When As substituting for S (site 1 of 3) in HfSn2S6 (P-3m1) (1 in 24) is calculated with r²SCAN+D3(BJ) (remark: doubtful: the moment doesn't fit the electron count, so bands are partly filled on this k-mesh), the net spin magnetic moment per cell is 0.778 μB and the maximum local spin moment is 0.222 μB.